Simulation summary

| formula | symmetry | method | imaginary refractive index k of the film at 365 nm | film refractive index at 365 nm |
|---|---|---|---|---|
| Sc$_{3}$ZrO | P4/mmm | r2SCAN, with independent particles | 2.14 | 2.06 |
| K$_{2}$Ta$_{3}$Cl$_{9}$ | C2/m | r2SCAN with the gap of HSE06, with independent particles | 0.82 | 2.49 |
| CaPdGe | Imm2 | r2SCAN, with independent particles | 2.21 | 2.01 |